First-principles data

- Au(111)/WSe<sub>2</sub>(0001): r2SCAN+rVV10 shortest distance across 2.96 Å, interface dipole 0.870 eV
- ZrMo<sub>2</sub>(100)/FeNi(001): r2SCAN+rVV10 work of separation 4.36 J/m², shortest distance across 2.44 Å, contact potential -0.974 eV